First-principles data

## CHNH* → CNH* + H* on the Si-terminated tetragonal MoSi2(112) surface
optB88-vdW//rev-vdW-DF2 results
remark: the same calculation in rev-vdW-DF2 missed its lab check
intrinsic activation energy of the surface step, from the adsorbed reactant: 1.12 eV

## elementary step CH3CH(CH3)CH3* + * → CH3C(CH3)CH3* + H* on Ru(10-11)
optB88-vdW//rev-vdW-DF2 results
remark: the same calculation in rev-vdW-DF2 missed its lab check
intrinsic activation energy of the surface step, from the adsorbed reactant: 0.75 eV
transition-state energy relative to the gas-phase reactant: 0.11 eV

## elementary step CH3CH* + * → CH3* + CH* on Si-terminated TaSi2(10-12)
RPBE//rev-vdW-DF2 results
intrinsic activation energy of the surface step, from the adsorbed reactant: 1.80 eV

## the reaction SiH2Cl2* → SiH2Cl* + Cl* on Ru/Si-terminated CsCl-type RuSi(110)
RPBE//rev-vdW-DF2 results
remark: it probably has a faster way to split
intrinsic activation energy of the surface step, from the adsorbed reactant: 1.00 eV
transition-state energy relative to the gas-phase reactant: 0.22 eV

## decomposition of surface-bound Al(CH3CH(CH2)CH3)(Me-amd) to adsorbed Al(CH3CH(CH2)CH3) and adsorbed N,N'-dimethylacetamidinate on the Al/Sc-terminated (111) face of Al3Sc, Me-amd: N,N'-dimethylacetamidinate
RPBE//rev-vdW-DF2 results
remark: DFT didn't follow the whole path
intrinsic activation energy of the surface step, from the adsorbed reactant: 0.61 eV

## reaction SiC* → C* + Si* on Si-terminated NbSi2(10-12)
RPBE//rev-vdW-DF2 results
intrinsic activation energy of the surface step, from the adsorbed reactant: 1.28 eV

## Mo(NH3)(CO)2* dissociation to Mo(NH2)(CO)2* and H* on the Mo/N termination of β-Mo2N(001)
optB88-vdW//rev-vdW-DF2 results
remark: the same calculation in rev-vdW-DF2 missed its lab check; the surface itself rearranges
intrinsic activation energy of the surface step, from the adsorbed reactant: 1.05 eV

## Al(Me-amd)I2* → AlI2* + Me-amd* on Al/Ni-terminated NiAl(110), Me-amd: N,N'-dimethylacetamidinate
optB88-vdW//rev-vdW-DF2 results
remark: the same calculation in rev-vdW-DF2 missed its lab check
intrinsic activation energy of the surface step, from the adsorbed reactant: 0.39 eV
transition-state energy relative to the gas-phase reactant: -1.44 eV

## decomposition of chemisorbed or physisorbed AlHCl to surface-bound AlCl and H on Al/Rh-terminated RhAl(110)
r²SCAN+rVV10//rev-vdW-DF2 results
remark: the same calculation in rev-vdW-DF2 missed its lab check; a bond is so stretched that an adsorbate may be little more than its pieces
intrinsic activation energy of the surface step, from the adsorbed reactant: 0.02 eV

## the reaction CHNH2* → CNH2* + H* on W(110)
r²SCAN+rVV10//rev-vdW-DF2 results
remark: the same calculation in rev-vdW-DF2 missed its lab check
intrinsic activation energy of the surface step, from the adsorbed reactant: 0.29 eV

## the reaction Mo(cyclo[CCHCHCHCH])(Cp)* → Mo(Cp)* + cyclo[CCHCHCHCH]* on Mo(321)
rev-vdW-DF2 results
remark: this method missed its lab check
intrinsic activation energy of the surface step, from the adsorbed reactant: 0.37 eV

## conversion of Ta(CH3CH(CH2)CH3)I4* to TaI4* plus CH3CH(CH2)CH3* on the Al3Ta(110) slab terminated by aluminum
rev-vdW-DF2 results
remark: this method missed its lab check
intrinsic activation energy of the surface step, from the adsorbed reactant: 0.17 eV